Calculated properties

PBEsol on HSE06 geometries run on 4H-carborundum (P6_3mc), substitutional Cr impurity at the Si site (Cr_{Si}), 4H polytype, charge 0, spin 1, on the quasi-cubic site of Si, about C3v symmetry, nucleus: Si with 4 C at 1.88 to 1.89 Å, 5.07 Å from the atom with the most spin (remark: the isotropic part lacks core polarization) finished: isotropic hyperfine constant a(²⁹Si) = 0.86 MHz, A_dip(²⁹Si) (A∥ = A_iso + 2A_dip) = -0.07 MHz
DD-r2SCAN run on c-elemental silicon, complex of a Si vacancy and an interstitial Cl atom (V_{Si}–Cl_{i}), spin magnetic moments of 1 and 0 μB in charge states +2 and +1, respectively (remark: may be a broken-symmetry spin state; such barriers missed their lab check, and real ones can be far lower) finished: classical barrier to hole trapping by the defect in charge state +1, from configuration-coordinate curves = 0.00 eV, Marcus-theory energy barrier to hole capture, initial charge +1 = 0.00 eV
rev-vdW-DF2 run on SiClI3/CoSi(100) with mixed Co/Si termination (remark: this method missed its lab check on binding energies; an adsorbate has partly split) finished: harmonic Gibbs free energy of adsorption at 10 Pa and 200 °C = -1.56 eV, harmonic Gibbs free energy of adsorption at 10 Pa and 300 °C = -1.29 eV, harmonic Gibbs free energy of adsorption at 10 Pa and 400 °C = -1.02 eV
r²SCAN run on substitutional nitrogen impurity (N_O) in amorphous InGaZnO4 prepared by melt quenching at 270 K/ps, charge 0, with N bonded to Ga at 1.92 Å, Zn at 2.01 Å, Zn at 2.02 Å, In at 2.25 Å (remark: a learned potential made the glass) finished: Bader charge of that N = -1.20 e